r²SCAN gives an O vacancy near the (11-20)-oriented 4H-SiC/SiO2 interface (2.2 Å into the amorphous SiO2 from interface 2, at a site bonded to 2 Si) (remark: one site in one model; shallow levels aren't counted) a stable charge across the gap of 4H-SiC of 0.00 e.